HSE06 on r²SCAN geometries predicts that an O atom (bonded to 1 In and 3 Zn at 1.89 to 2.14 Å) in amorphous InGaZnO4 generated with a cooling rate of 270 K/ps (pristine, quenched model 4) (remark: such values missed their lab check; a learned potential made the glass; the sign means little, as η is near 1) has a ¹⁷O quadrupolar coupling constant C_Q of 1.38 MHz.